Simulation summary

1. ordered Mn3Ge0.5Sn0.25Si0.25 in #202: GGA-PBEsol alloy formation enthalpy from the Pm-3 parent compounds Mn6GeSi and Mn6GeSn -22.34 meV per atom, ν (Hill average) 0.365, isotropic aggregate VP 6.059 km/s, polycrystalline shear wave velocity 2.793 km/s, Debye temperature (elastic) 415.2 K